hexagonal GeC<sub>11</sub> [P-6m2, no. 187]; GFN1-xTB (tight binding); lowest zone-centre optic mode frequency (negative when imaginary) -934.4 cm⁻¹
half-Heusler TiNiSn [F-43m, no. 216]; SCAN; lowest zone-centre optic mode frequency (negative when imaginary) 230.0 cm⁻¹
trigonal TiS<sub>2</sub> [P-3m1, no. 164]; DFT (LDA); lowest zone-centre optic mode frequency (negative when imaginary) 188.2 cm⁻¹
monoclinic PdBr<sub>2</sub> [C2/c, no. 15]; PBE+D3(BJ); lowest zone-centre optic mode frequency (negative when imaginary) 30.10 cm⁻¹
cubic LaB<sub>6</sub> [Pm-3m, no. 221], at 6 GPa; MACE-MPA-0 (machine-learned potential); lowest zone-centre optic mode frequency (negative when imaginary) 176.5 cm⁻¹
Na3CuI4 [P-43m]; MACE-MPA-0 (machine-learned potential); lowest zone-centre optic mode frequency (negative when imaginary) 25.77 cm⁻¹
trigonal GaAlSbBi [P3m1, no. 156], +1.5% biaxial strain in the (0001) plane, other dimensions held; PET-OMat-S (machine-learned potential); lowest zone-centre optic mode frequency (negative when imaginary) 36.19 cm⁻¹
tetragonal RuNiCuAl<sub>3</sub> [P4mm, no. 99]; PET-OMat-S (machine-learned potential); lowest zone-centre optic mode frequency (negative when imaginary) 118.8 cm⁻¹
orthorhombic Sn<sub>3</sub>SSe<sub>2</sub> [Immm, no. 71]; PET-MAD-S 1.6 (machine-learned potential); lowest zone-centre optic mode frequency (negative when imaginary) -103.1 cm⁻¹
HfTi4N5 [C2/m]; SevenNet-l3i5 (machine-learned potential); lowest zone-centre optic mode frequency (negative when imaginary) 123.4 cm⁻¹
tetragonal Ga<sub>2</sub>AlP<sub>3</sub> [I-4m2, no. 119]; PET-MAD-S 1.6 (machine-learned potential); lowest zone-centre optic mode frequency (negative when imaginary) 99.33 cm⁻¹
trigonal Ga<sub>2</sub>NP [P3m1, no. 156]; DFT-PBEsol; lowest zone-centre optic mode frequency (negative when imaginary) 88.94 cm⁻¹
rhombohedral RbO<sub>3</sub>Cl [R3m, no. 160]; DFT-PBE; lowest zone-centre optic mode frequency (negative when imaginary) 71.49 cm⁻¹; orientationally averaged electronic relative permittivity ε<sub>r</sub>,∞ 2.298; zero-frequency electronic refractive index (directional average) 1.516; linear birefringence (e-ray index minus o-ray index) -0.120 [experiment: refractive index 1.484 (at 589 nm, along c)]
trigonal MgSnN<sub>2</sub> [P3m1, no. 156]; WC; lowest zone-centre optic mode frequency (negative when imaginary) 120.9 cm⁻¹
fluorite-type NiSi<sub>2</sub>, -3% uniaxial strain along [001], other dimensions held; DFT-PBEsol; lowest zone-centre optic mode frequency (negative when imaginary) 326.6 cm⁻¹
orthorhombic InGaPSb [Pmm2, no. 25], on the lattice of InGaAsSb; MACE-MPA-0 (machine-learned potential); lowest zone-centre optic mode frequency (negative when imaginary) 68.78 cm⁻¹
Pd2Mg3 [P-3m1]; DFT-PBEsol; lowest zone-centre optic mode frequency (negative when imaginary) 113.8 cm⁻¹
tetragonal LuNbO<sub>4</sub> [P-4m2, no. 115]; DFT (r2SCAN); lowest zone-centre optic mode frequency (negative when imaginary) -189.2 cm⁻¹
Zn2SSe [P63mc]; Stillinger-Weber (force field); lowest zone-centre optic mode frequency (negative when imaginary) 60.67 cm⁻¹
orthorhombic PdNiGe<sub>2</sub> [Pmn2<sub>1</sub>, no. 31]; SevenNet-0 (machine-learned potential); lowest zone-centre optic mode frequency (negative when imaginary) 58.66 cm⁻¹
tetragonal BiOBr [P4/nmm, no. 129], +0.75% uniaxial strain along [100]; optB88-vdW; lowest zone-centre optic mode frequency (negative when imaginary) 52.13 cm⁻¹
Bi2O3 [P-3m1]; DFT-PBE; lowest zone-centre optic mode frequency (negative when imaginary) -31.97 cm⁻¹
orthorhombic In<sub>2</sub>NAs [Pmn2<sub>1</sub>, no. 31], +3.6% biaxial strain in the (001) plane, other dimensions held; DFT-PBE; lowest zone-centre optic mode frequency (negative when imaginary) 44.71 cm⁻¹
wurtzite InN [P63mc]; DFT (r2SCAN); lowest zone-centre optic mode frequency (negative when imaginary) 87.06 cm⁻¹